Calculated properties

At the HSE06 on r2SCAN geometries level, an O atom (bonded to 2 In and 2 Zn; 3.34 Å from the defect) at interstitial H (charge -1; as a hydroxyl; nearest metals Ga at 2.4 Å, Zn at 2.8 Å, In at 2.9 Å, Ga at 3.0 Å and Ga at 3.2 Å) in amorphous InGaZnO4 of low density (5.24 g/cm³) (remark: such values missed their lab check; a learned potential made the glass; it may ionize in a larger cell; metals trap two of the electrons, and in HSE06 such forms are almost never as stable as charge +1; includes a lasting rearrangement of the glass) shows a ¹⁷O quadrupolar coupling constant C_Q of 2.67 MHz.